Relaxed structures from a DFT study of Ga on Hf's site near the interface of amorphous HfO2 on amorphous In3GaZn2O8

They can include metastable forms and reference structures, such as a clean host or a free molecule. Learned potentials proposed many of the starting structures, and made any amorphous part.

A periodic cell (Ga11Hf39In30O160Zn20, charge +2, net moment 1 μB), relaxed in r2SCAN:
260
Lattice="11 0 0 0 11 0 0 0 26.6804" pbc="T T T"
O 5.234 3.418 0.034
O 4.365 5.959 0.33
In 1.661 9.344 0.262
O 5.115 0.007 0.537
Ga 0.842 4.088 0.69
O 3.438 8.387 0.67
O 10.487 5.4 0.887
In 9.636 1.854 0.956
Zn 4.961 1.838 1.083
O 0.365 7.829 1.115
O 7.02 5.408 1.405
Zn 6.903 7.468 1.45
O 7.409 9.667 1.48
O 8.848 7.374 1.613
In 9.605 9.409 1.787
O 0.571 2.658 1.912
O 1.947 5.092 1.9
O 0.668 10.246 1.944
In 4.782 9.548 1.991
In 1.841 0.984 2.067
Zn 5.775 4.114 2.068
In 3.632 6.59 2.115
Zn 7.177 0.467 2.177
In 8.859 5.259 2.347
Ga 0.704 6.459 2.358
O 9.19 0.421 2.458
O 3.537 2.174 2.452
O 6.398 2.282 2.476
O 9.116 3.201 2.779
O 5.365 7.674 2.767
O 3.095 10.438 3.003
Zn 3.034 3.863 3.253
O 4.631 5.038 3.348
O 2.07 7.355 3.276
O 5.78 10.748 3.513
O 10.499 5.914 3.641
In 1.494 9.255 3.725
Zn 4.248 0.902 3.852
Zn 7.648 2.453 3.942
O 10.227 9.111 3.901
In 10.988 3.422 3.97
O 0.671 1.294 4.251
O 7.901 5.623 4.274
In 9.911 0.159 4.501
In 5.775 6.528 4.607
O 1.86 3.995 4.744
In 9.228 7.385 4.662
O 7.974 0.709 4.941
O 7.255 8.071 4.892
In 6.625 9.939 5.285
O 3.483 1.381 5.501
O 3.846 6.907 5.638
O 7.069 3.095 5.714
O 9.819 3.658 5.658
O 1.847 9.302 5.772
Ga 8.137 4.629 5.856
In 1.527 1.129 6.221
In 2.621 5.27 6.19
O 4.733 9.726 6.301
O 6.275 5.465 6.366
O 10.644 0.03 6.506
Ga 3.366 8.462 6.507
O 9.915 7.899 6.551
Ga 4.253 0.422 6.887
Zn 5.524 3.593 6.855
In 7.642 1.402 6.971
Zn 0.308 9.16 6.971
O 7.431 10.337 7.19
O 5.563 1.598 7.397
O 3.859 4.239 7.482
O 8.803 5.293 7.468
O 1.053 5.488 7.489
In 10.591 3.954 7.683
O 2.74 0.292 7.903
O 0.86 2.233 7.922
Ga 9.163 7.03 7.945
O 9.089 2.311 8.09
Zn 6.382 6.049 8.175
O 2.869 8.069 8.251
In 10.329 0.562 8.558
O 7.549 7.531 8.75
O 6.341 4.072 8.801
O 0.511 9.742 8.856
Zn 1.496 6.705 8.97
In 7.036 9.641 9.081
Zn 2.151 1.906 9.341
O 10.441 6.991 9.283
Zn 5.422 1.286 9.407
In 2.66 9.775 9.506
In 4.33 4.449 9.565
O 4.995 10.354 9.594
O 7.291 1.181 9.684
O 9.063 10.002 9.715
In 8.021 3.337 9.755
O 10.054 4.219 9.803
O 5.285 6.419 9.822
O 4 2.428 9.871
O 2.66 5.616 10.245
Ga 10.527 8.771 10.237
O 10.436 1.167 10.523
O 2.338 0.427 10.739
O 1.375 8 10.7
Ga 9.817 5.875 10.79
In 7.017 7.037 11.009
In 3.759 7.187 11.089
In 8.518 0.522 11.234
O 1.671 2.924 11.201
O 8.018 5.229 11.196
O 6.697 9.088 11.189
O 9.184 7.629 11.313
In 10.617 3.003 11.581
O 3.581 9.14 11.615
Ga 5.182 10.109 11.565
Zn 0.765 0.343 11.803
O 8.505 2.649 11.765
In 3.592 1.896 11.91
O 4.078 4.047 12.101
In 2.048 4.751 12.124
O 10.819 9.655 12.076
O 5.473 0.876 12.23
O 10.881 5.191 12.195
O 5.389 6.747 12.534
In 1.331 8.293 12.786
Zn 8.062 4.153 12.916
In 9.136 8.744 13.081
O 8.171 10.707 13.089
O 10.85 1.482 13.155
O 2.572 6.556 13.218
Ga 5.005 5.087 13.265
O 2.678 0.962 13.575
O 5.254 9.852 13.693
O 6.416 4.083 13.824
O 10.698 7.433 13.872
O 1.249 3.858 13.983
O 7.718 7.655 14.044
Zn 5.866 8.024 13.978
Hf 6.358 0.447 14.236
Zn 3.423 10.299 14.341
O 9.272 4.391 14.433
Hf 10.989 5.516 14.401
Zn 9.724 0.62 14.53
Hf 1.267 1.928 14.651
O 2.205 8.769 14.672
O 4.332 5.302 15.008
O 5.178 1.935 15.113
Hf 3.114 6.976 15.34
O 0.45 0.015 15.421
O 8.067 0.482 15.411
O 10.337 2.445 15.583
Zn 8.305 6.77 15.582
O 4.869 7.983 15.654
Hf 5.787 3.893 15.789
O 1.481 5.879 15.851
O 9.966 5.941 16.245
O 5.854 10.786 16.202
O 2.416 2.333 16.263
O 3.106 10.713 16.279
O 7.418 2.795 16.449
O 7.05 5.389 16.377
Hf 9.146 3.913 16.53
Hf 1.361 9.734 16.686
Hf 4.327 1.198 16.883
O 7.616 7.94 17.049
Hf 5.779 8.94 17.188
Hf 7.765 0.915 17.335
O 2.462 7.836 17.268
O 4.599 3.407 17.351
O 10.777 8.296 17.368
O 0.126 4.095 17.578
Hf 0.648 6.432 17.668
O 9.45 10.697 17.689
Hf 2.031 3.326 17.928
O 9.291 2.123 18.161
O 8.613 4.684 18.297
Hf 7.054 6.058 18.344
Hf 9.028 8.814 18.348
O 5.928 1.275 18.365
O 5.282 7.378 18.403
O 4.466 9.894 18.511
O 7.195 10.007 18.514
O 1.284 10.67 18.474
O 3.372 1.885 18.727
O 2.176 5.2 18.723
O 0.908 2.136 19.135
Hf 10.486 0.571 19.231
O 5.942 4.842 19.309
Hf 3.601 8.131 19.392
Hf 5.239 3.031 19.471
Hf 10.079 3.687 19.458
O 10.684 5.879 19.51
O 8.325 7.2 19.501
O 1.489 7.723 19.747
O 10.02 9.476 19.993
Hf 5.89 10.648 20.033
Hf 2.479 0.674 20.118
O 6.822 2.512 20.535
O 9.825 1.946 20.678
Hf 1.526 5.782 20.66
O 3.61 6.558 20.688
O 2.713 9.708 20.744
O 4.508 1.004 20.753
O 8.757 4.509 20.771
O 5.077 8.971 20.873
O 0.62 0.183 21.013
O 0.51 3.984 21.041
Hf 9.289 6.365 21.149
O 4.276 3.691 21.186
Hf 0.695 9.075 21.204
O 7.371 10.663 21.316
O 2.308 1.894 21.768
O 0.095 6.993 21.89
Hf 7.499 3.54 22.032
Hf 0.313 2.132 22.101
O 8.029 7.632 22.1
Hf 4.354 5.47 22.274
O 6.381 5.245 22.379
O 2.23 5.631 22.574
Hf 3.909 9.111 22.588
O 4.524 0.058 22.743
Hf 4.176 2.158 22.725
Hf 8.181 9.553 22.655
O 1.958 8.575 22.842
O 10.193 9.415 22.8
O 8.824 5.366 23.117
O 6.204 2.443 23.286
O 8.929 2.606 23.266
O 4.753 7.385 23.268
O 0.576 0.667 23.733
O 4.007 4.03 23.729
O 0.49 3.233 23.815
Hf 7.23 6.625 23.788
Hf 1.318 6.885 23.84
O 7.181 8.697 24.232
O 8.557 10.932 24.258
O 3.313 1.566 24.541
Hf 9.777 4.152 24.518
Hf 7.505 1.718 24.684
O 3.887 9.422 24.742
Hf 10.461 10.249 24.7
O 6.029 0.293 24.939
O 10.89 5.914 24.901
O 5.706 5.85 24.982
O 2.796 6.394 25.073
O 0.547 8.517 25.236
Hf 1.274 1.81 25.278
Ga 4.157 0.135 25.504
O 8.049 3.529 25.483
O 8.33 6.361 25.514
Hf 4.475 7.542 25.559
Hf 3.873 4.49 25.685
Hf 7.206 9.942 26.04
O 10.898 0.527 26.223
O 10.627 3.086 26.18
O 2.204 3.516 26.223
Zn 6.893 4.871 26.243
O 9.236 9.172 26.202
Hf 9.999 7.137 26.349
O 2.431 0.351 26.586
O 6.039 8.333 26.569
O 7.92 0.975 26.654

A periodic cell (Ga11Hf39In30O160Zn20, charge +3), relaxed in r2SCAN:
260
Lattice="11 0 0 0 11 0 0 0 26.6804" pbc="T T T"
O 5.214 3.46 0.048
O 4.364 6.013 0.323
In 1.639 9.368 0.267
O 5.112 0.044 0.528
O 3.436 8.436 0.623
Ga 0.841 4.099 0.693
O 10.486 5.41 0.886
In 9.629 1.864 0.966
Zn 4.942 1.871 1.089
O 0.354 7.847 1.118
O 7.011 5.435 1.406
Zn 6.897 7.496 1.454
O 7.405 9.676 1.472
O 8.841 7.384 1.604
In 9.598 9.42 1.789
O 0.565 2.677 1.918
O 1.953 5.111 1.892
O 0.659 10.268 1.95
In 4.772 9.574 1.975
In 1.83 1.005 2.09
Zn 5.78 4.134 2.081
In 3.634 6.617 2.113
Zn 7.167 0.478 2.162
In 8.854 5.273 2.348
Ga 0.704 6.472 2.356
O 9.178 0.432 2.46
O 3.529 2.195 2.462
O 6.398 2.299 2.472
O 9.107 3.215 2.786
O 5.356 7.704 2.762
O 3.09 10.455 3
Zn 3.03 3.889 3.261
O 4.629 5.062 3.346
O 2.069 7.382 3.26
O 5.773 10.768 3.503
O 10.498 5.927 3.637
In 1.485 9.273 3.73
Zn 4.242 0.914 3.858
O 10.221 9.125 3.901
Zn 7.638 2.462 3.95
In 10.979 3.446 3.979
O 0.663 1.312 4.252
O 7.9 5.637 4.277
In 9.903 0.172 4.507
In 5.772 6.547 4.612
In 9.222 7.398 4.664
O 1.853 4.02 4.75
O 7.965 0.722 4.949
O 7.25 8.09 4.881
In 6.614 9.955 5.283
O 3.476 1.397 5.506
O 3.839 6.921 5.637
O 7.071 3.106 5.727
O 9.816 3.679 5.672
O 1.837 9.322 5.774
Ga 8.126 4.65 5.867
In 1.518 1.15 6.223
In 2.623 5.284 6.205
O 4.721 9.745 6.298
O 6.274 5.479 6.368
O 10.636 0.053 6.514
Ga 3.356 8.477 6.502
O 9.909 7.912 6.552
Ga 4.245 0.439 6.894
Zn 5.519 3.604 6.86
In 7.642 1.41 6.986
Zn 0.297 9.179 6.972
O 7.415 10.347 7.195
O 5.558 1.611 7.41
O 3.851 4.241 7.491
O 8.797 5.305 7.482
O 1.053 5.516 7.506
In 10.588 3.974 7.693
O 2.73 0.314 7.91
O 0.859 2.253 7.93
Ga 9.156 7.046 7.946
O 9.092 2.319 8.108
Zn 6.374 6.064 8.178
O 2.853 8.082 8.245
In 10.341 0.582 8.578
O 6.334 4.08 8.802
O 7.545 7.548 8.755
O 0.505 9.755 8.858
Zn 1.481 6.728 8.99
In 7.028 9.663 9.09
Zn 2.151 1.908 9.344
O 10.434 7.011 9.286
Zn 5.418 1.303 9.421
In 2.653 9.78 9.503
In 4.323 4.454 9.57
O 4.971 10.371 9.597
O 7.286 1.19 9.683
O 9.058 10.027 9.726
In 8.02 3.369 9.753
O 10.062 4.237 9.808
O 5.287 6.421 9.827
O 3.99 2.433 9.885
O 2.652 5.637 10.245
Ga 10.52 8.8 10.25
O 10.461 1.17 10.556
O 2.326 0.432 10.736
O 1.355 8 10.69
Ga 9.825 5.901 10.794
In 7.03 7.056 11.01
In 3.783 7.18 11.115
In 8.524 0.552 11.242
O 1.664 2.926 11.207
O 8.027 5.253 11.182
O 6.655 9.089 11.176
O 9.196 7.662 11.329
In 10.611 3.024 11.591
O 3.553 9.138 11.619
Ga 5.153 10.12 11.566
O 8.503 2.676 11.758
Zn 0.81 0.397 11.89
In 3.582 1.912 11.935
O 4.071 4.061 12.082
In 2.045 4.763 12.123
O 10.863 9.683 12.084
O 5.448 0.878 12.236
O 10.888 5.213 12.193
O 5.414 6.73 12.54
In 1.369 8.319 12.792
Zn 8.055 4.189 12.906
In 9.169 8.785 13.109
O 8.114 10.696 13.053
O 10.825 1.498 13.182
O 2.602 6.57 13.198
Ga 5.014 5.069 13.263
O 2.586 0.961 13.549
O 5.231 9.856 13.707
O 6.397 4.01 13.793
O 10.731 7.472 13.881
O 1.252 3.89 13.985
O 7.745 7.67 14.035
Zn 5.896 8.037 13.951
Hf 6.37 0.423 14.232
Zn 3.389 10.348 14.341
O 9.197 4.574 14.419
Hf 10.99 5.557 14.396
Zn 9.768 0.691 14.651
Hf 1.215 1.998 14.736
O 2.248 8.749 14.692
O 4.329 5.252 15.001
O 5.162 1.881 15.128
Hf 3.148 6.95 15.337
O 8.088 0.394 15.404
O 0.488 10.937 15.39
Zn 8.304 6.654 15.513
O 10.408 2.402 15.643
O 4.91 7.94 15.627
Hf 5.801 3.844 15.767
O 1.499 5.886 15.844
O 5.896 10.776 16.237
O 2.446 2.298 16.328
O 10.01 5.909 16.278
O 3.134 10.697 16.296
O 7.467 2.747 16.393
Hf 9.228 3.842 16.444
O 6.99 5.378 16.35
Hf 1.377 9.713 16.657
Hf 4.367 1.149 16.928
O 7.655 7.883 17.011
Hf 5.818 8.879 17.148
Hf 7.783 0.875 17.326
O 2.539 7.795 17.294
O 10.836 8.26 17.342
O 4.669 3.339 17.372
O 0.153 4.037 17.613
Hf 0.673 6.387 17.668
O 9.47 10.651 17.66
Hf 2.031 3.26 18
O 8.615 4.608 18.231
O 9.241 2.041 18.257
Hf 7.101 6.021 18.3
Hf 9.079 8.754 18.287
O 5.966 1.229 18.445
O 5.309 7.355 18.381
O 4.499 9.864 18.485
O 7.24 9.93 18.493
O 1.276 10.632 18.483
O 2.196 5.149 18.734
O 3.451 1.853 18.868
O 0.91 2.056 19.169
Hf 10.447 0.52 19.251
O 5.964 4.877 19.34
Hf 3.591 8.095 19.311
Hf 5.277 3.085 19.464
Hf 10.039 3.642 19.451
O 10.673 5.835 19.502
O 8.351 7.17 19.468
O 1.465 7.671 19.713
O 10.011 9.435 19.973
Hf 5.978 10.541 19.971
Hf 2.412 0.604 20.109
O 6.753 2.488 20.611
O 9.824 1.918 20.718
O 8.707 4.487 20.736
Hf 1.513 5.748 20.65
O 3.601 6.553 20.652
O 2.704 9.647 20.707
O 5.098 8.941 20.857
O 0.601 0.131 21.033
O 4.478 0.733 20.997
O 0.499 3.959 21.032
Hf 9.283 6.336 21.122
O 4.251 3.691 21.175
Hf 0.678 9.018 21.179
O 7.405 10.643 21.298
O 2.318 1.864 21.754
O 0.084 6.972 21.878
Hf 0.329 2.117 22.1
Hf 7.497 3.546 22.064
O 8.04 7.613 22.088
Hf 4.35 5.517 22.236
O 4.494 0.179 22.378
O 6.367 5.244 22.392
Hf 3.894 9.094 22.537
O 2.231 5.631 22.562
Hf 8.193 9.531 22.653
Hf 4.143 2.295 22.782
O 1.962 8.554 22.817
O 10.197 9.39 22.802
O 8.819 5.33 23.097
O 4.71 7.384 23.231
O 6.165 2.471 23.322
O 8.896 2.595 23.296
O 0.583 0.661 23.742
O 3.987 4.099 23.741
O 0.473 3.226 23.812
Hf 7.248 6.611 23.784
Hf 1.31 6.879 23.833
O 7.172 8.677 24.22
O 8.55 10.919 24.257
O 3.309 1.573 24.521
Hf 9.766 4.15 24.534
O 3.935 9.484 24.63
Hf 7.494 1.72 24.695
Hf 10.46 10.246 24.694
O 6.025 0.282 24.903
O 10.89 5.909 24.898
O 5.704 5.897 24.983
O 2.792 6.428 25.073
O 0.55 8.516 25.23
Hf 1.259 1.81 25.289
Ga 4.162 0.155 25.503
O 8.034 3.534 25.503
O 8.346 6.341 25.5
Hf 4.476 7.586 25.53
Hf 3.853 4.544 25.71
Hf 7.212 9.946 26.025
O 10.89 0.522 26.228
O 10.623 3.083 26.186
O 2.197 3.531 26.214
Zn 6.878 4.887 26.246
O 9.232 9.168 26.194
Hf 10.003 7.141 26.346
O 2.431 0.362 26.57
O 6.027 8.361 26.564
O 7.913 0.975 26.652

A periodic cell (Ga11Hf39In30O160Zn20, charge +1), relaxed in r2SCAN:
260
Lattice="11 0 0 0 11 0 0 0 26.6804" pbc="T T T"
O 4.373 5.955 0.323
In 1.655 9.35 0.269
O 5.119 0.065 0.53
O 3.454 8.417 0.623
Ga 0.852 4.087 0.698
O 10.508 5.403 0.881
In 9.633 1.853 0.964
Zn 5.05 1.93 1.081
O 0.374 7.834 1.108
O 7.004 5.362 1.421
Zn 6.886 7.446 1.431
O 7.41 9.707 1.468
O 8.841 7.367 1.568
In 9.581 9.415 1.794
O 0.595 2.657 1.912
O 1.966 5.102 1.895
O 0.671 10.26 1.939
In 4.825 9.575 1.969
In 1.873 0.994 2.051
In 3.653 6.601 2.107
Zn 7.206 0.447 2.313
In 8.878 5.284 2.331
O 3.572 2.199 2.436
Zn 5.916 4.147 2.399
Ga 0.723 6.471 2.355
O 9.221 0.438 2.478
O 6.429 2.307 2.508
O 9.142 3.221 2.757
O 5.365 7.689 2.761
O 3.11 10.447 2.973
O 2.091 7.381 3.249
Zn 3.029 3.869 3.255
O 4.607 5.079 3.417
O 10.514 5.935 3.635
O 5.769 10.749 3.557
In 1.508 9.274 3.72
Zn 4.245 0.913 3.853
O 10.237 9.106 3.892
Zn 7.742 2.471 3.973
In 10.989 3.428 3.985
O 7.898 5.635 4.242
O 0.682 1.305 4.262
In 9.935 0.151 4.514
O 1.858 4.007 4.745
In 5.764 6.596 4.654
In 9.234 7.383 4.671
O 7.995 0.708 4.942
O 7.274 8.112 4.854
In 6.628 9.955 5.324
O 3.477 1.369 5.506
O 9.786 3.669 5.644
O 7.045 3.11 5.69
O 3.823 6.924 5.655
O 1.837 9.304 5.77
Ga 8.079 4.666 5.865
In 1.524 1.155 6.238
In 2.606 5.274 6.216
O 4.734 9.718 6.335
O 6.309 5.529 6.36
O 10.65 0.04 6.517
Ga 3.35 8.473 6.526
O 9.894 7.922 6.559
Ga 4.244 0.421 6.904
Zn 5.49 3.596 6.871
In 7.621 1.435 6.962
Zn 0.302 9.169 6.979
O 7.457 10.358 7.208
O 5.559 1.574 7.415
O 3.819 4.243 7.501
O 8.807 5.305 7.471
O 1.007 5.526 7.47
In 10.57 3.974 7.674
O 2.722 0.299 7.908
O 0.844 2.252 7.931
Ga 9.149 7.042 7.953
O 9.074 2.321 8.093
Zn 6.357 6.064 8.172
O 2.847 8.085 8.268
In 10.306 0.573 8.568
O 6.33 4.08 8.805
O 7.539 7.55 8.76
O 0.489 9.753 8.863
Zn 1.472 6.712 8.967
In 7.023 9.667 9.095
O 10.425 7.012 9.296
Zn 5.41 1.303 9.417
Zn 2.132 1.926 9.357
In 2.628 9.79 9.518
In 4.308 4.453 9.556
O 4.966 10.367 9.604
O 7.276 1.195 9.712
O 9.048 10.016 9.738
In 8.011 3.351 9.76
O 10.047 4.23 9.811
O 5.27 6.428 9.818
O 3.982 2.433 9.89
O 2.645 5.638 10.243
Ga 10.512 8.787 10.258
O 10.432 1.181 10.531
O 1.366 8.022 10.711
O 2.319 0.437 10.755
Ga 9.808 5.89 10.793
In 7.012 7.049 10.995
In 3.755 7.204 11.078
O 1.655 2.947 11.2
O 8.006 5.244 11.181
O 6.646 9.079 11.183
In 8.521 0.548 11.251
O 9.175 7.644 11.338
In 10.608 3.013 11.593
Ga 5.154 10.124 11.562
O 3.56 9.145 11.653
O 8.501 2.674 11.78
Zn 0.763 0.37 11.852
In 3.559 1.907 11.935
O 4.057 4.056 12.093
In 2.036 4.776 12.116
O 10.812 9.675 12.085
O 5.438 0.877 12.249
O 10.875 5.219 12.199
O 5.382 6.735 12.532
In 1.355 8.34 12.797
Zn 8.056 4.195 12.909
O 8.077 10.687 13.05
In 9.136 8.781 13.104
O 10.855 1.502 13.177
O 2.561 6.57 13.229
Ga 4.999 5.073 13.258
O 2.635 1.003 13.605
O 5.232 9.855 13.73
O 6.396 4.037 13.8
O 10.719 7.49 13.895
Zn 5.876 8.031 13.942
O 1.257 3.916 13.992
O 7.725 7.67 14.052
Hf 6.372 0.423 14.219
Zn 3.391 10.361 14.342
O 9.19 4.603 14.428
Hf 10.992 5.576 14.392
Zn 9.792 0.712 14.666
Hf 1.21 2.026 14.723
O 2.245 8.763 14.7
O 4.319 5.255 15.001
O 5.18 1.894 15.142
Hf 3.139 6.95 15.329
O 8.095 0.434 15.393
O 0.493 10.937 15.4
Zn 8.301 6.642 15.513
O 4.903 7.938 15.634
O 10.435 2.418 15.673
Hf 5.803 3.859 15.768
O 1.498 5.892 15.858
O 5.909 10.783 16.246
O 2.454 2.308 16.337
O 10.016 5.918 16.286
O 3.145 10.698 16.311
O 7.475 2.776 16.404
Hf 9.257 3.839 16.436
O 6.956 5.411 16.361
Hf 1.383 9.721 16.653
Hf 4.367 1.164 16.922
O 7.657 7.895 17.014
Hf 5.818 8.885 17.144
Hf 7.779 0.889 17.315
O 2.54 7.799 17.306
O 10.836 8.268 17.349
O 4.672 3.358 17.378
O 0.157 4.062 17.638
Hf 0.669 6.391 17.675
O 9.464 10.662 17.656
Hf 2.03 3.269 18.001
O 8.615 4.619 18.223
O 9.233 2.048 18.271
Hf 7.105 6.028 18.306
Hf 9.078 8.764 18.286
O 5.962 1.239 18.442
O 5.312 7.366 18.389
O 4.501 9.867 18.492
O 7.24 9.938 18.5
O 1.272 10.64 18.485
O 2.2 5.16 18.743
O 3.451 1.864 18.872
Hf 10.443 0.531 19.248
O 0.907 2.063 19.169
Hf 3.587 8.103 19.307
O 5.966 4.892 19.354
Hf 5.28 3.096 19.46
Hf 10.03 3.654 19.451
O 10.668 5.85 19.513
O 8.352 7.184 19.474
O 1.461 7.682 19.721
O 10.008 9.45 19.971
Hf 5.976 10.547 19.971
Hf 2.407 0.61 20.104
O 6.759 2.495 20.602
O 3.602 6.562 20.647
O 9.821 1.926 20.722
O 8.695 4.5 20.729
Hf 1.509 5.758 20.653
O 2.702 9.657 20.707
O 5.098 8.95 20.864
O 0.597 0.14 21.032
O 4.475 0.74 20.997
O 0.492 3.969 21.035
Hf 9.28 6.344 21.131
O 4.249 3.696 21.163
Hf 0.673 9.028 21.181
O 7.393 10.643 21.31
O 2.312 1.873 21.746
O 0.08 6.984 21.882
Hf 0.323 2.123 22.102
Hf 7.498 3.548 22.065
O 8.035 7.613 22.099
Hf 4.355 5.525 22.225
O 4.488 0.183 22.377
O 6.369 5.246 22.401
Hf 3.892 9.1 22.543
O 2.232 5.65 22.558
Hf 8.18 9.532 22.67
Hf 4.139 2.299 22.775
O 1.957 8.569 22.817
O 10.188 9.393 22.802
O 8.83 5.332 23.089
O 4.699 7.385 23.229
O 6.157 2.473 23.3
O 8.896 2.601 23.293
O 0.573 0.664 23.733
O 3.968 4.109 23.712
O 0.474 3.23 23.813
Hf 7.261 6.606 23.811
Hf 1.313 6.891 23.842
O 7.174 8.67 24.237
O 8.549 10.927 24.25
O 3.297 1.568 24.503
Hf 9.764 4.162 24.542
O 3.941 9.485 24.634
Hf 7.484 1.728 24.699
Hf 10.452 10.25 24.698
O 6.024 0.281 24.899
O 10.898 5.912 24.897
O 5.71 5.899 24.984
O 2.788 6.442 25.076
O 0.551 8.524 25.225
Hf 1.256 1.808 25.281
Ga 4.169 0.168 25.511
O 8.04 3.548 25.486
O 8.361 6.322 25.502
Hf 4.481 7.576 25.532
Hf 3.864 4.508 25.69
Hf 7.208 9.968 26.067
O 10.894 0.522 26.222
O 10.628 3.082 26.186
O 2.204 3.516 26.216
O 9.233 9.172 26.192
Zn 6.795 4.79 26.28
Hf 10.001 7.144 26.354
O 5.258 3.328 26.471
O 2.432 0.351 26.554
O 7.936 0.998 26.618
O 6.019 8.359 26.573
